Al3 Ge1 Mn3 Si2 (Fmm2)
functional: LDA
remark: doubtful: it includes the strain energy of another functional's geometry
ΔH_mix relative to MnAlSi (I4mm) and MnAlGe (I4mm): 7.128 meV atom⁻¹